DFT results

formula & space group & system & theory & remark & result \\
\hline
TiAl$_{3}$ & I4/mmm & W at the Ti position & DFT-r2SCAN & not checked against measurements & W impurity formation energy, referenced to bulk W and bulk Ti 0.70 eV \\
InGaZnO$_{4}$ & P2/m & H–Li defect pair (H$_{\mathrm{i}}$–Li$_{\mathrm{Zn}}$), Ga and Zn ordered in rows, charge 0, atom: O with 2 Ga at 1.87 Å, 1 Li at 1.90 Å and 1 Zn at 2.29 Å, 1.9 Å from the defect & PBEsol ΔSCF on r2SCAN geometries & such values missed their lab check & O 1s core-level shift relative to the same site in the perfect crystal -0.45 eV; O 1s core-level binding energy shift relative to the average over O sites in the perfect crystal -0.18 eV \\
amorphous silicon oxycarbide with 9% C and no H (modelled as Si42C10O64) & - & reaction Si-O + H2O → Si-OH + H-O of one molecule with one Si-O bond, at one 1.68 Å bond picked for a low transition state and for a low product, with the attacked Si bonded to 3 O and 1 C, and the leaving O to 2 Si at an angle of 125° to the bond & transition-state theory on r2SCAN+rVV10 & not checked against measurements; the glass is a bond-switching model; may be several orders of magnitude too high; no tunnelling or back reaction & log10 of the reaction rate constant k in s⁻¹ at 25 °C, starting from the molecular precursor state beside the bond 6.2; log10 of the reaction rate per bond in s⁻¹ at 25 °C, in equilibrium with the gas at 1 bar 6.2 \\
the gas-phase ion-pair formation e⁻ + La(iPr-fmd)2 → La(iPr-fmd)⁺ (rearranged) + iPr-fmd⁻ + e⁻ & - & iPr-fmd: N,N'-diisopropylformamidinato & PBE0-D3(BJ)//ωB97X-D3(BJ) & not checked against measurements & E$_{th}$ (thermochemical, 0 K) 7.28 eV \\
gas-phase reaction Sn(thd)2 → Sn(thd) + thd & - & thd: 2,2,6,6-tetramethyl-3,5-heptanedionato & r2SCAN-D4//PBE0-D3(BJ) & not checked against measurements & BDE at 298 K 361.2 kJ mol⁻¹ \\
fourth transition state in the aqueous cleavage of the Si-Si bond of SiF-Si under the dimer of a nine-atom cage cut from Si(100) and capped with H (a cluster model of silicon) by HF2⁻ & - & 3 further explicit waters, etchant at 1 mol/L, associative path; at this point: 2 H transfers & B3LYP-D4/C-PCM & - & internuclear distance of the scissile Si–Si bond to the leaving group 6.350 Å; imaginary frequency magnitude 657 cm⁻¹ \\
isolated system of one neutral beryllium atom and one neutral yttrium atom & - & lowest state found, E(AB) − E(A) − E(B) & scalar-relativistic LDA & not checked against measurements & interaction energy at a separation of 1.4 Å 6.903 eV; interaction energy at a separation of 1.5 Å 4.807 eV; interaction energy at a separation of 1.6 Å 3.348 eV; interaction energy at a separation of 1.8 Å 1.416 eV; interaction energy at a separation of 2 Å 0.008 eV; interaction energy at a separation of 2.2 Å -0.722 eV \\
MoO$_{2}$Cl$_{2}$ on clean Ru(0001) & - & intact molecule, surface coverage 0.99 nm^-2 & rev-vdW-DF2 & partly dissociated, with a bond stretched by over 18%; at best metastable, as a reacted form is lower in r2SCAN+rVV10 & closest bonding distance of adsorbate Mo to surface Ru 2.46 Å \\
(0001) surface of GaN, three quarters of its topmost gallium atoms capped by OH and the remainder by H$_{2}$O, following adsorption of 1.0 HF per square nanometer & - & 1.05 nm² supercell & r2SCAN+rVV10 & the polar slab has an unscreened field; the starting surface has a lower form & mean Bader charge of added F bonded to 1 Ga -0.77 e; mean F-Ga bond length for added F bonded to 1 Ga 1.797 Å \\
amorphous InGaZnO_x (In/Ga/Zn molar ratio 3/1/1) & - & O atom (bonded to 2 In, 1 Ga and 1 Zn; 3.99 Å from the defect) at an O vacancy holding one H (charge +1; as H on metal; the missing O was bonded to 1 In and 3 Zn; nearest metals Zn at 2.0 Å, Zn at 2.1 Å, Zn at 2.4 Å, In at 2.5 Å and In at 3.0 Å) & HSE06 on r2SCAN geometries & such values missed their lab check; a learned potential made the glass & nuclear quadrupole coupling constant C_Q of ¹⁷O 2.38 MHz \\
hydroxylated monoclinic HfO2(001), with 7.6 bridging OH per nm² & - & reaction O-H* + InMe3 → O-InMe2* + CH4 (first ligand exchange), 1.06 nm² cell & r2SCAN+rVV10 & - & saddle-point distance R(H···C) of the bond formed in the reaction 1.47 Å; saddle-point distance R(In···O) of the bond formed in the reaction 2.23 Å; saddle-point distance R(O···H) of the bond broken in the reaction 1.19 Å; saddle-point distance R(In···C) of the bond broken in the reaction 2.40 Å; TS imaginary frequency (lower bound) 961 cm⁻¹ \\
Si & - & Zn–Ge defect pair (Zn$_{\mathrm{Si}}$–Ge$_{\mathrm{Si}}$), charge -1, spin 1/2, about Cs symmetry, nucleus: Si with 3 Si at 2.33 to 2.36 Å and 1 Zn at 2.35 Å, 3.88 Å from the atom with the most spin, mean of 2 alike & r2SCAN on HSE06 geometries & sensitive to the k-mesh & N↑ − N↓ in the atom's Voronoi cell 0.032 electrons \\
the reaction Mo((CH3)3CN)2(N(CH3)2)2* → Mo(CH3C(CH2)(CH3)N)((CH3)3CN)(N(CH3)2)2* + H* on Mo(110) precovered with 9.1 O per nm² & - & 1.75 nm² cell & rev-vdW-DF2 & this method missed its lab check on clean surfaces' barriers; the layer rearranges into a higher form than its reference, and a lower one may exist & forward activation barrier from the adsorbed reactant 1.29 eV \\
the reaction Ti(N(CH3)2)(Cp)* → Ti(Cp)* + N(CH3)2* on N/Ti-terminated TiN(100) & - & - & harmonic transition-state theory on rev-vdW-DF2 & this method missed its lab check on barriers; the saddle has no imaginary mode on a rigid slab & log10(k$_{f}$/s⁻¹) at 200 °C -5.5; log10(k$_{f}$/s⁻¹) at 300 °C -2.2; log10(k$_{f}$/s⁻¹) at 400 °C 0.2; log10 of the reverse rate coefficient in s⁻¹ per surface site at 300 °C, for unit coverages of the reacting species 10.0 \\
methylated amorphous SiO2 (a model of SiOCH), with 2.8 Si-CH3 and 1.4 OH per nm² & - & HfCl4 adsorbed on a full inhibitor layer of (dimethylamino)trimethylsilane (bound by SiMe3(NMe2) + H* → SiC3H9* + C2H7N; 0.7 per nm²), 1.45 nm² cell & r2SCAN+rVV10 & one patch of a glass that a learned potential made; the slab may have a lower form & nearest-neighbor distance from the molecule's Hf to surface H 3.14 Å; vertical distance of the precursor's Hf above the undisturbed layer's highest heavy atom -0.6 Å; Bader charge of the adsorbate 0.01 e \\
rhombohedral LaAlO$_{3}$ & R-3c & Ti in an interstitial position & DFT-r2SCAN & the spin is unsure; a lower state may be missing & unpaired electron count at charge +1 3; unpaired electron count at charge 0 2; on-site magnetic moment of Ti in the +1 charge state, integrated over the PAW sphere 1.84 μB; on-site magnetic moment of Ti in the 0 charge state, integrated over the PAW sphere 1.29 μB \\
clean C54-TiSi$_{2}$(001) slab & - & surface Si atom (bonded to Si and 3 Ti, and to N of the adsorbate; level with the adsorbate-free surface's top heavy atom; one of 2 alike) beside intact adsorbed NO, areal coverage of 0.64 per square nanometer & r2SCAN ΔSCF on r2SCAN+rVV10 geometries & its lab check passed, but had no case like this; the thin slab distorts; the surface is metastable, as it has a lower form; at best metastable, as a reacted form is lower & silicon 2p3/2 electron binding energy below the Fermi level after calibration against a single experimental peak 99.70 eV; Si 2p3/2 binding energy shift relative to the substrate peak 0.72 eV; Si 2p3/2 initial-state shift vs. the substrate line 0.76 eV; ΔBE_final(Si 2p3/2) vs. substrate peak -0.04 eV \\
gas-phase dissociative electron attachment e⁻ + TiCpBr2 → TiBr2⁻ + Cp & - & - & ωB97M-V//ωB97X-D3(BJ) & not checked against measurements; a ground state's spin is unsure & E$_{th}$ (thermochemical, 0 K) 2.50 eV \\
model 3 of a 4H-SiC slab with SiO$_{2}$-covered polar surfaces & - & model's 59 O atoms bonded to two Si in the amorphous SiO2 in a stack & PBEsol on HSE06 geometries & atoms' shifts narrowly missed their lab check; one small model of the interface & mean initial-state O 1s BE shift vs. the mean line inside the a-SiO$_{2}$ -0.04 eV; lower end of the range of initial-state O 1s binding energy shifts from the average line inside the amorphous SiO$_{2}$ -0.45 eV; O 1s ΔBE_max (initial state, vs. a-SiO$_{2}$ interior mean) 0.31 eV \\
Pca21-phase HfO$_{2}$ doped with 6.25% Gd and 6.25% Sc (cation-site basis) and containing 3.12% compensating O vacancies (O-site basis) & - & fully relaxed, one Hf$_{28}$Gd$_{2}$Sc$_{2}$O$_{62}$ SQS, lowest unconstrained polarization switching pathway found for 32 f.u. & HSE06 on r2SCAN+rVV10 geometries & 4f levels left out & calculated band gap (at the transition state) 5.92 eV \\
amorphous HfO$_{2}$ film on amorphous InGaZn$_{4}$O$_{7}$ & - & O atom (bonded to 1 In at 2.08 Å and 2 Hf at 2.08 to 2.21 Å; 1.0 Å into the amorphous HfO2 from the interface) in a stack & DFT-HSE06 & one small model of the interface & ground-state intrinsic atomic orbital (IAO) charge on the oxygen atom -0.82 e \\
Mo$_{3}$Al$_{2}$C & P4$_{1}$32 & cell and coordinates from the r²SCAN meta-GGA & HSE06 + Boltzmann transport with a constant mean free path & the same calculation in r2SCAN missed its lab check & effective carrier density derived from the magnitude of the averaged Hall coefficient at 295 K 0.615 ×10²² cm⁻³; Hall-effect mobility at 295 K per nm of carrier mean free path 4.35 cm² V⁻¹ s⁻¹ \\
the gas-phase dissociative ionization e⁻ + NHiPr → iPr⁺ + NH + 2 e⁻ & - & parent molecule: isopropylaminyl radical & CCSD(T)//ωB97X-D3(BJ) & not checked against measurements & E$_{th}$ (thermochemical, 0 K) 10.69 eV \\
gaseous AlH(PH3) & - & name: hydrido(phosphine)aluminium & binary-encounter-Bethe (BEB) theory on Hartree-Fock orbitals with an ωB97M-V threshold & not checked against measurements & σ$_{ion}$ (total, electron impact, 50 eV) 9.77 Å²; σ$_{ion}$ (total, electron impact, 70 eV) 9.39 Å²; σ$_{ion}$ (total, electron impact, 100 eV) 8.43 Å²; σ$_{ion}$ (total, electron impact, 200 eV) 5.98 Å²; σ$_{ion}$ (total, electron impact, 500 eV) 3.22 Å²; σ$_{ion}$ (total, electron impact, 1000 eV) 1.89 Å² \\